First-principles data

[rSCAN] AlB3N4, sheet (remark: doubtful: it includes the strain energy of another functional's geometry): mixing energy relative to isostructural BN and AlN sheets = 277.9 meV atom⁻¹
[PBEsol] cubic spinel Ge3N4, indium dopant on a germanium site (4-fold site), 8.33% In: a-axis length = 8.323 Å, average of the 4 shortest interatomic distances from the doping site = 2.068 Å, relative variation of the volume per atom = 3.438 %
[r2SCAN] Li3Ga2(0001) in R-3m, no. 166, 4.6 Å film: calculated band-gap energy = 0.0 eV
[MACE-MPA-0 (machine-learned potential)] monoclinic HfO2 in P21/c, (010) surface, 7.7 Å film: specific surface energy = 2.4 J/m²
[WC] Sn3Si in P-4m2: Debye characteristic temperature from elastic data = 241.1 K
[MACE-MPA-0 (machine-learned potential)] CrHf2CN2 in P3m1, no. 156, neutral carbon antisite on the nitrogen site (next to 6 Hf), 24-atom cell, from the pure elements: defect formation energy = 1.4 eV
[PBE] Hf5TiN6 in P-3m1: C33 = 424.5 GPa, C44 = 193.7 GPa, ν_VRH = 0.246
[PBEsol] NbP(1 1 0) in I41md, no. 109, 3.5 Å film: E_vac − E_F = 4.3 eV
[PBE] Cr2TaNbO8 in Imm2: harmonic average of the effective mass of holes over crystal directions = 1.837 m₀, largest on-site spin moment = 2.962 μ_B
[PBE+D3(BJ)] Si2CGe in Cm, neutral C vacancy (site 1 of 3), 36-atom cell: average DOS within approximately ±0.4 eV of the Fermi level = 0.133 states/eV per atom
[PBEsol] Li3PS4(1 0 0) in I-42m, no. 121, 13.9 Å film: electron affinity (EA) = 3.6 eV
[BLYP] K2AgBi in Cmcm (remark: doubtful: it includes the strain energy of another functional's geometry): enthalpy of formation = -0.5 eV per atom
[PBEsol] ordered In0.5Al0.5N in Cm, no. 8, neutral indium-site vacancy (site 1 of 3), 36-atom cell, from the pure elements: defect formation energy = 6.1 eV
[PBE] SiC(0 1 0) in Cm, no. 8, 8.4 Å film: average DOS within approximately ±0.2 eV of the Fermi level = 0.220 states/eV per atom
[PBE+D3(BJ)] LuVS6 in Pm, no. 6, sheet, 1 layer: enthalpy of formation = -0.9 eV per atom
[PBE] ordered Cd0.5Hg0.25Zn0.25Te in I-4, no. 82, neutral mercury antisite on the cadmium site (site 1 of 2), 40-atom cell, from the pure elements: defect formation energy = 0.6 eV
[LDA] TiSnSe4 in C2/m, no. 12, sheet, 2 layers: average DOS within approximately ±0.2 eV of the Fermi level = 0.239 states/eV per atom
[LDA] Ag2O in P42/nnm, no. 134, neutral oxygen-site vacancy, under +1.5% of biaxial strain in the (001) plane, 24-atom cell, Ag-rich: defect formation energy = 0.4 eV
[LDA] SrCu2O3 in Cmmm: average DOS within approximately ±0.2 eV of the Fermi level = 0.311 states/eV per atom
[MACE-MPA-0+D3(BJ) (machine-learned potential)] ordered Si1.5Ge1.5N4 in Pm, no. 6: enthalpy of formation = -0.7 eV per atom
[PBEsol+D3] Al2NP(11-20) in P3m1, no. 156, 8.7 Å film: electron affinity (EA) = 4.0 eV
[PBE] CaMgF4 in Cmmm: a-axis length = 6.981 Å, lattice constant b = 7.133 Å, lattice parameter c = 3.329 Å, density ρ = 2.812 g/cm^3, nearest-neighbor distance averaged over all atoms = 2.066 Å, minimum atomic pair distance r_min = 1.984 Å
[PBE+D3(BJ)] PtSSe in P21/m, no. 11, neutral selenium-site vacancy, 24-atom cell (remark: doubtful: the average over energy may be far from the value at the Fermi level itself, and can even change the other way): average DOS within approximately ±0.4 eV of the Fermi level = 0.276 states/eV per atom
[PBE] W3GeSi5 in C2, no. 5 (remark: doubtful: it includes the strain energy of another functional's geometry): enthalpy of formation = -0.2 eV per atom